Compound & Space group & System & Theory & Remark & Surface energy [J/m2] \\
\hline
Ta4Mo5 & #139 & (110)-oriented surface, slab thickness = 20.3 Å & HSE06 hybrid DFT & doubtful: it includes the strain energy of another functional's geometry & 2.91 \\
Heusler NbNi2Sn & - & (110)-oriented surface, slab thickness = 8.7 Å & HSE06 hybrid DFT & doubtful: it includes the strain energy of another functional's geometry & 1.68 \\